PBEsol ΔSCF on r²SCAN+rVV10 geometries run on clean (0001) surface of ruthenium, Cl atom (bonded to Al, and to Ru of the surface; one of 2 alike) of intact adsorbed AlCl3, surface concentration Γ = 0.99 nm⁻² (remark: its lab check passed, but had no case like this; at best metastable, as a reacted form is lower) finished: core-level Cl 2p3/2 binding energy (from the Fermi level, calibrated to one measured line) = 198.65 eV